Calculated properties

Formula, Symmetry, System, Theory, Result
ordered Ga0.5Al0.5P, Cm, "Ni-on-Al substitution (site 1 of 2), +0.8% (001) biaxial strain ({311} of the parent cubic lattice), 12.5% Ni-doped", PBEsol, lattice constant a 12.89 Å; lattice constant b 3.891 Å; lattice constant c 6.578 Å; mean distance from the doped site to its 4 nearest neighbours 2.220 Å; change in volume per atom -1.145 %
EuGaAl2As, P3m1, "Si-on-Al substitution (7-fold site), site fraction 1/12", PBEsol, lattice constant a 4.229 Å; lattice constant c 6.928 Å; mean distance from the doped site to its 7 nearest neighbours 2.792 Å; change in volume per atom -0.565 %